Calculations on the (110) surface of Au (space group Fm-3m) with DFT-r2SCAN yield a vacuum work function of 5.01 eV. Experiment gives it a work function of 5.2 eV (fcc, single crystal, (110) face).